Crystal, Case, Functional, Remark, Core-level In 3d binding-energy shift (relative to its element's mean in the defect-free film) [eV]
"amorphous mixed oxide of indium, gallium and zinc in the atomic proportions 3:1:1", "In atom (neighbours O at 2.05, 2.07, 2.08, 2.13 and 2.24 Å; nearest metal Ga at 3.09 Å), defect-free, quenched sample 8", HSE06 ΔSCF on r2SCAN geometries, not checked against measurements; a learned potential made the glass, -0.05
amorphous indium zinc oxide with an atomic In:Zn ratio of 5:1, "In atom (neighbours O at 2.15, 2.17, 2.19, 2.26 and 2.42 Å; H at 1.86 Å; nearest metal In at 3.28 Å; 1.86 Å from the defect) at interstitial H (charge -1; as H on metal; nearest metals In at 1.9 Å, In at 2.0 Å, Zn at 2.7 Å, In at 2.9 Å and In at 3.5 Å)", r2SCAN ΔSCF, "not checked against measurements; a learned potential made the glass; usually not the lowest form at this charge; includes a lasting rearrangement of the glass; without the cell's charged background, about 0.2 eV higher per unit of positive charge", -0.18